DFT results

## hydroxylated α-Al₂O₃(0001) surface with 5.1 terminal and 5.1 bridging OH groups per nm², C atom (in C9H17N2Zr; bonded to H, 2 C and Zr; one of 5 alike) of the adsorbed product of the step O-H* + ZrCp(NMe2)3 → O-Zr(C5H5)(NMe2)2* + HNMe2, adsorbed at an areal density of 0.73/nm²
r2SCAN+rVV10 results
remark: the product may have lower forms
interatomic distance between bonded C and H atoms: 1.08 angstrom
d_min(C–C): 1.41 angstrom
longest C–C bond length: 1.42 angstrom
interatomic distance between bonded C and Zr atoms: 2.55 angstrom
z − z(top heavy atom of the adsorbate-free surface): 2.2 angstrom

## the aqueous cleavage of the Nb-N bond of NbO(OH)2-NHNbO(OH)2 (a cluster model of the oxidised surface of a nitride of Nb) by OH⁻, 3 further explicit waters, etchant at 1 mol/L, hydrolysis
ωB97M-V/SMD//B3LYP-D4 results
remark: this method missed its lab check; the metal has fewer neighbors than in many solids, so may react far more easily than its film; the metal may hold too few waters; ωB97M-V's barriers on metals are below measured ones; forms with a further bridge, which can be much lower, were left out
gas-phase ΔEel part of the activation Gibbs energy at 25 °C: 41.7 kJ/mol
continuum solvation correction ΔΔG_solv to the free-energy barrier at 25 °C: -2.7 kJ/mol
contribution of the zero-point energy change to the free energy of activation at 25 °C: -11.7 kJ/mol
finite-temperature enthalpy correction to the Gibbs free energy barrier (without ZPVE) at 25 °C: 1.9 kJ/mol
activation entropy term −TΔS‡ at 25 °C: -3.6 kJ/mol